Simulation summary

gallium monoarsenide (GaAs) [#216], F interstitial at the Ga-core Lomer dislocation, Burgers vector 1/2⟨110⟩, line along ⟨110⟩, glide plane (001), core structure: 5/7 ring, one defect per 16.0 Å of line by DFT-r2SCAN (remark: this method missed its lab check in Si; includes the potential of a charged line, which depends on the cell; the crystal between the cell's cores is strongly sheared) -> defect–dislocation binding energy at EF = EV + 0.24 eV, positive for attraction 2.22 eV, defect–dislocation binding energy at EF = EV + 0.37 eV, positive for attraction 1.96 eV
Fe on Mo's site beside O on S's site in free-standing monolayer 2H-MoS2 by DFT-HSE06 (remark: such values missed their lab check) -> (+/0) level relative to the valence band maximum 0.21 eV, donor ionization energy (+/0) 2.02 eV, CTL (+1/0) w.r.t. vacuum -6.17 eV, acceptor ionization energy (0/-) 1.34 eV, (0/-) level's depth below the conduction band minimum 0.88 eV, CTL (0/-1) w.r.t. vacuum -5.03 eV
F/NH-terminated β-Si₃N₄(0001) (6.0 F/nm², 6.0 NH/nm²), etch step (*N)SiF3 + HF(g) + H2O(g) → *NH + H2O(g) + SiF4(g) (HF breaking the last Si-N back bond, with H2O as the proton's relay; once the site has reacted with 2 HF), simulation box with 1.50 nm² in-plane area by transition-state theory on HSE06-D3(BJ)//r²SCAN+rVV10 (remark: r2SCAN+rVV10 missed its lab check on barriers) -> log10 k (k in s⁻¹, reaction from the adsorbed state, 25 °C) -11.2, log10 k (k in s⁻¹, reaction from the adsorbed state, 250 °C) -2.0, log10 k (k in s⁻¹, reaction from the adsorbed state, 600 °C) 2.8
the aqueous cleavage of the Zr-O bond of Zr(OH)F2-OZr(OH)3 (a cluster model of ZrO2) by water, 3 further explicit waters, in pure water, hydrolysis by PBE0-D3(BJ)/SMD//B3LYP-D4 (remark: this method missed its lab check; the metal has fewer neighbors than in many solids, so may react far more easily than its film; the metal may hold too few waters; ωB97M-V's barriers on metals are below measured ones; forms with a further bridge, which can be much lower, were left out) -> activation free energy at 25 °C (largest rise from the reactants or any earlier minimum) 45.7 kJ/mol, base-10 logarithm of the per-bond Eyring rate (s⁻¹) in neat water at 25 °C 4.8
amorphous multicomponent oxide with In, Ga and Zn cations in a mole ratio of 3:1:1, O atom (bonded to 2 In and 1 Zn; 2.79 Å from the defect) at an O vacancy holding one H (charge -1; as H on metal; the missing O was bonded to 3 In and 1 Ga; nearest metals Ga at 1.6 Å, In at 1.8 Å, In at 2.3 Å, In at 2.7 Å and In at 3.4 Å) by DFT-r2SCAN (remark: not checked against measurements; a learned potential made the glass; metals trap two of the electrons, and in HSE06 such forms are almost never as stable as charge +1; without the cell's charged background, about 0.2 eV higher per unit of positive charge; with the core hole its sign may differ) -> initial-state contribution to the O 1s binding energy shift from the average over O atoms in the defect-free film -0.04 eV, initial-state ΔBE(O 1s) vs. the same atom without the defect 0.14 eV
ruthenia (RuO₂) [#136], rutile-type structure, shear on (010) along [001], other stresses relaxed by DFT-r2SCAN (remark: run without spin, though a magnetic state lies lower at the highest stress) -> true stress in shear at 1.4% strain 1.72 GPa, true stress in shear at 3.5% strain 4.31 GPa, true stress in shear at 7% strain 8.58 GPa, true stress in shear at 10.5% strain 12.8 GPa, true stress in shear at 14% strain 16.8 GPa, true stress in shear at 17.5% strain 20.7 GPa
α-cristobalite SiO₂(101) with 4.9 F atoms per nm², ligand transfer F* + SiF2Cl2 → Cl* + SiF3Cl, which hands Cl to a top Si atom (originally bonded to 3 O and 1 F), periodic surface cell, 1.63 nm² in area by transition-state theory on rev-vdW-DF2//r²SCAN+rVV10 (remark: r2SCAN+rVV10 missed its lab check on barriers) -> log10(rate/s⁻¹) per free site, from the gas at 1 Torr and 150 °C -19.9, log10(rate/s⁻¹) per free site, from the gas at 1 Torr and 250 °C -16.0, log10(rate/s⁻¹) per free site, from the gas at 1 Torr and 350 °C -13.3, log10 of the surface reaction rate constant in s⁻¹ at 150 °C, from the adsorbed state -11.3, log10 of the surface reaction rate constant in s⁻¹ at 250 °C, from the adsorbed state -6.9, log10 of the surface reaction rate constant in s⁻¹ at 350 °C, from the adsorbed state -4.0
gas-phase dissociative electron attachment e⁻ + CoH(iPr-amd) → CoH⁻ + iPr-amd, iPr-amd: N,N'-diisopropylacetamidinato by PBE0-D3(BJ)//ωB97X-D3(BJ) (remark: not checked against measurements; a ground state's spin is unsure) -> thermochemical threshold at 0 K 2.92 eV
Mo(110) with no preadsorbed species, band of the skeletal bend at CH bonded to two C and three Mo (the highest in wavenumber of 5 such; one mode per cell) at the reacting site after the step Pt(MeCp)Me3 → Pt(MeCp)Me2* + Me*, computational cell 1.1 nm² in area by DFT-PBEsol (remark: such values missed their lab check in r2SCAN+rVV10; other bonds also changed, which the equation doesn't show; the product may have lower forms) -> band position (harmonic approximation) 659 cm-1
hydroxylated hexagonal (wurtzite) ZnO(101̄0) with terminal OH at 3.0, bridging OH at 3.0 and H₂O at 3.0 per nm², surface O atom (bonded to H and Zn, and to Zr of the adsorbate; donating an H bond to O; level with the adsorbate-free surface's top heavy atom) beside the adsorbed product of the step O-H* + Zr(NMe2)4 → O-Zr(NMe2)3* + HNMe2, adsorption density 0.75 nm⁻² by r²SCAN ΔSCF on r²SCAN+rVV10 geometries (remark: its lab check passed, but had no case like this; the product may have lower forms) -> O 1s core-level binding energy (CLBE, from the surface's pre-adsorption vacuum level, aligned to one measured peak) 535.46 eV, O 1s binding energy shift relative to the substrate peak 0.51 eV, O 1s CLS in the initial-state approximation, relative to the substrate peak -0.37 eV, final-state relaxation term in BE(O 1s) − BE(substrate O 1s) 0.88 eV
bare AlN(10-10), Si atom (bonded to 3 H and N) of intact adsorbed SiH3(NiPr2), coverage 1.08 per nm² by PBEsol ΔSCF on r²SCAN+rVV10 geometries (remark: not checked against measurements; at best metastable, as a reacted form is lower) -> Si 2p3/2 binding energy shift relative to Si bonded to 3 H and N in gas-phase SiH₃(NiPr₂) 0.38 eV
the reaction SiH3Cl* → SiH3* + Cl* on Si-terminated tetragonal MoSi2(112) precovered with 8.1 Cl per nm², 1.24 nm² cell by harmonic transition-state theory on r²SCAN+rVV10//rev-vdW-DF2 (remark: the same calculation in rev-vdW-DF2 missed its lab check on clean surfaces' barriers; the surface itself rearranges; the layer has a lower arrangement that the search missed; may include a further rebuilding of the surface) -> log10(k1/s⁻¹), forward step, T = 200 °C -16.2, log10(k1/s⁻¹), forward step, T = 300 °C -11.3, log10(k1/s⁻¹), forward step, T = 400 °C -7.9